First-principles data

[DFT-LDA] Co₆BGa₂ (space group #189), antiferromagnetic order between adjacent (0001) planes: DOS within ~0.2 eV of EF = 1.766 states/eV per atom, maximum site-projected spin moment = 0.004 μ_B
[WC] GaSr₄Si₃ (space group #25), +0.5% uniaxial deformation along [001]: DOS within ~0.2 eV of EF = 0.356 states/eV per atom
[r2SCAN meta-GGA] Y4PtGa3 (space group Imm2), at 2 GPa: DOS within ~0.2 eV of EF = 0.612 states/eV per atom
[DFT (PBEsol)] SnTi₂ (space group #194), -1.5% uniaxial deformation along [112̄0]: DOS within ~0.2 eV of EF = 0.611 states/eV per atom, energy difference ΔE with respect to the unstrained lattice = 2.065 meV/atom, longitudinal stress in uniaxial tension (+) or compression (−) = -2.478 GPa